Formula & Space group & lab value & Theory & Result \\
\hline
Ba4NiTc2O12 & R-3m & - & r²SCAN+U shifted to the HSE06 gap & n(0) 2.52; high-frequency dielectric constant 6.34; RI at 589 nm 2.84; long-wavelength birefringence 0.014; Δn at 589 nm 0.001; threshold energy for direct absorption of 1 per micrometer 2.46 eV \\
Cl$_{4}$Hf & P2/c & - & r²SCAN+rVV10 shifted to the HSE06 gap & n(0) 1.87; high-frequency dielectric constant 3.50; RI at 589 nm 1.91; long-wavelength birefringence 0.074; Δn at 589 nm 0.084; V-number 30 \\
BaBr$_{9}$Cs$_{3}$Pb$_{2}$ & P-3m1 & - & r²SCAN shifted to the HSE06 gap+SOC & n(0) 1.89; high-frequency dielectric constant 3.57; RI at 589 nm 2.00; long-wavelength birefringence 0.007; Δn at 589 nm 0.007; threshold energy for direct absorption of 1 per micrometer 2.76 eV \\
O$_{7}$Sc$_{2}$V$_{2}$ & Fd-3m & - & r²SCAN+U shifted to the HSE06 gap & n(0) 2.36; high-frequency dielectric constant 5.57; RI at 589 nm 2.49; threshold energy for direct absorption of 1 per micrometer 2.75 eV; calculated excess of the optical onset over the energy gap 0.59 eV; threshold energy for direct absorption of 10 per micrometer 2.94 eV \\
LaSe$_{6}$Tl$_{3}$Tm$_{2}$ & C2/m & - & r²SCAN+rVV10 shifted to the HSE06 gap & n(0) 2.73; high-frequency dielectric constant 7.44; RI at 589 nm 2.99; long-wavelength birefringence 0.083; Δn at 589 nm 0.121; threshold energy for direct absorption of 1 per micrometer 2.83 eV \\
B$_{3}$O$_{9}$ScSr$_{3}$ & R-3 & - & r²SCAN shifted to the HSE06 gap & n(0) 1.73; high-frequency dielectric constant 2.99; RI at 589 nm 1.75; long-wavelength birefringence 0.015; Δn at 589 nm 0.016; V-number 61 \\
AgCl$_{4}$K$_{2}$Na & Imma & - & r²SCAN+rVV10 shifted to the HSE06 gap & n(0) 1.66; high-frequency dielectric constant 2.77; RI at 589 nm 1.69; long-wavelength birefringence 0.012; Δn at 589 nm 0.014; V-number 45 \\
O$_{9}$P$_{2}$SiV & P4/ncc & - & r²SCAN+U shifted to the HSE06 gap & n(0) 1.67; high-frequency dielectric constant 2.80; RI at 589 nm 1.69; long-wavelength birefringence 0.120; Δn at 589 nm 0.131; V-number 54 \\
Cl$_{3}$Cs$_{8}$F$_{3}$O & R-3m & - & r²SCAN+rVV10 shifted to the HSE06 gap & n(0) 1.63; high-frequency dielectric constant 2.66; RI at 589 nm 1.67; long-wavelength birefringence 0.002; Δn at 589 nm 0.006; V-number 16 \\
CsRbGa2As2O7 & Imm2 & - & r²SCAN shifted to the HSE06 gap & n(0) 1.71; high-frequency dielectric constant 2.91; RI at 589 nm 1.73; long-wavelength birefringence 0.039; Δn at 589 nm 0.044; V-number 35 \\
CaCl$_{6}$InPu & P-31c & - & r²SCAN+rVV10 shifted to the HSE06 gap & n(0) 1.73; high-frequency dielectric constant 3.00; RI at 589 nm 1.76; long-wavelength birefringence 0.026; Δn at 589 nm 0.028; V-number 34 \\
HfS$_{5}$Sr$_{2}$Zn & Cmc2$_{1}$ & - & r²SCAN shifted to the HSE06 gap & n(0) 2.40; high-frequency dielectric constant 5.78; RI at 589 nm 2.58; long-wavelength birefringence 0.113; Δn at 589 nm 0.197; threshold energy for direct absorption of 1 per micrometer 2.42 eV \\
B$_{2}$Cs$_{2}$NpO$_{7}$ & C2/c & - & r²SCAN shifted to the HSE06 gap & n(0) 1.72; high-frequency dielectric constant 2.97; RI at 589 nm 1.75; long-wavelength birefringence 0.049; Δn at 589 nm 0.058; V-number 35 \\
F$_{6}$K$_{2}$Th & Immm & F6K2Th (phase not stated): refractive index 1.488 (at 589 nm, middle principal value) & r²SCAN shifted to the HSE06 gap & n(0) 1.45; high-frequency dielectric constant 2.11; RI at 589 nm 1.46; long-wavelength birefringence 0.017; Δn at 589 nm 0.018; V-number 95 \\
PaI2Br2 & Pbam & - & r²SCAN+rVV10 shifted to the HSE06 gap & n(0) 2.18; high-frequency dielectric constant 4.76; RI at 589 nm 2.74; long-wavelength birefringence 0.635; Δn at 589 nm 1.808; threshold energy for direct absorption of 1 per micrometer 2.34 eV \\
BaF$_{6}$HgPd & C2 & - & r²SCAN shifted to the HSE06 gap & n(0) 1.73; high-frequency dielectric constant 3.00; RI at 589 nm 1.77; long-wavelength birefringence 0.096; Δn at 589 nm 0.123; V-number 25 \\
K3ThCl7 & Cm & - & r²SCAN+rVV10 shifted to the HSE06 gap & n(0) 1.62; high-frequency dielectric constant 2.63; RI at 589 nm 1.64; long-wavelength birefringence 0.005; Δn at 589 nm 0.006; V-number 44 \\
C$_{10}$H$_{24}$BrN$_{2}$NaO$_{5}$ & C2 & - & r²SCAN+rVV10 shifted to the HSE06 gap & n(0) 1.61; high-frequency dielectric constant 2.59; RI at 589 nm 1.62; long-wavelength birefringence 0.033; Δn at 589 nm 0.035; V-number 53 \\
ordered Hf$_{0.5}$Ti$_{0.5}$O$_{2}$ & Cmmm & Hf0.5Ti0.5O2 (orthorhombic, Pbcn): refractive index 2.08 (film, at 550 nm, as deposited, XPS Hf:Ti 0.48:0.52) & r²SCAN shifted to the HSE06 gap & n(0) 2.23; high-frequency dielectric constant 4.95; RI at 589 nm 2.30; long-wavelength birefringence 0.170; Δn at 589 nm 0.185; V-number 23 \\
NpBr6Cl & C2/m & - & r²SCAN+rVV10 shifted to the HSE06 gap & n(0) 2.09; high-frequency dielectric constant 4.39; RI at 589 nm 2.53; long-wavelength birefringence 0.088; Δn at 589 nm 0.177; threshold energy for direct absorption of 1 per micrometer 1.88 eV \\
C14H10Cl2N4 & C2/c & - & r²SCAN+rVV10 shifted to the HSE06 gap & n(0) 1.83; high-frequency dielectric constant 3.36; RI at 589 nm 1.89; long-wavelength birefringence 0.248; Δn at 589 nm 0.285; V-number 21 \\
AgF$_{8}$KY$_{2}$ & Pmmm & - & r²SCAN shifted to the HSE06 gap & n(0) 1.52; high-frequency dielectric constant 2.31; RI at 589 nm 1.53; long-wavelength birefringence 0.004; Δn at 589 nm 0.004; V-number 85 \\
NaZrVO5 & C2/c & - & r²SCAN shifted to the HSE06 gap & n(0) 1.97; high-frequency dielectric constant 3.88; RI at 589 nm 2.02; long-wavelength birefringence 0.098; Δn at 589 nm 0.107; V-number 24 \\
B$_{3}$ClO$_{9}$Sr$_{5}$ & C222$_{1}$ & - & r²SCAN shifted to the HSE06 gap & n(0) 1.69; high-frequency dielectric constant 2.87; RI at 589 nm 1.71; long-wavelength birefringence 0.011; Δn at 589 nm 0.011; V-number 61 \\
BaMnO$_{6}$Ru & P312 & - & r²SCAN+U shifted to the HSE06 gap & n(0) 2.75; high-frequency dielectric constant 7.54; RI at 589 nm 1.77; long-wavelength birefringence 0.675; Δn at 589 nm 0.694; threshold energy for direct absorption of 1 per micrometer 1.36 eV \\
Y3In5S12 & P21/m & - & r²SCAN shifted to the HSE06 gap & n(0) 2.61; high-frequency dielectric constant 6.79; RI at 589 nm 2.82; long-wavelength birefringence 0.069; Δn at 589 nm 0.101; threshold energy for direct absorption of 1 per micrometer 2.55 eV \\
As$_{2}$K$_{2}$Pd & Cmcm & - & r²SCAN+rVV10 shifted to the HSE06 gap & n(0) 2.85; high-frequency dielectric constant 8.10; RI at 589 nm 4.01; long-wavelength birefringence 0.210; Δn at 589 nm 0.912; threshold energy for direct absorption of 1 per micrometer 1.98 eV \\
AgCl$_{4}$In & P-42c & - & r²SCAN+rVV10 shifted to the HSE06 gap & n(0) 1.77; high-frequency dielectric constant 3.13; RI at 589 nm 1.81; long-wavelength birefringence 0.019; Δn at 589 nm 0.022; V-number 30 \\
AlBF$_{2}$O$_{3}$Ra & P-62c & - & r²SCAN shifted to the HSE06 gap & n(0) 1.62; high-frequency dielectric constant 2.64; RI at 589 nm 1.63; long-wavelength birefringence 0.033; Δn at 589 nm 0.034; V-number 85 \\
AlCl₄ & No. 12 & - & r²SCAN+rVV10 shifted to the HSE06 gap & n(0) 1.66; high-frequency dielectric constant 2.76; RI at 589 nm 1.68; long-wavelength birefringence 0.104; Δn at 589 nm 0.110; V-number 53 \\
Br$_{4}$Sc & C2/m & - & r²SCAN+rVV10 shifted to the HSE06 gap & n(0) 1.84; high-frequency dielectric constant 3.40; RI at 589 nm 1.90; long-wavelength birefringence 0.135; Δn at 589 nm 0.152; V-number 19 \\
TlPdF6 & P-1 & - & r²SCAN shifted to the HSE06 gap & n(0) 1.84; high-frequency dielectric constant 3.38; RI at 589 nm 1.94; long-wavelength birefringence 0.128; Δn at 589 nm 0.193; threshold energy for direct absorption of 1 per micrometer 2.71 eV \\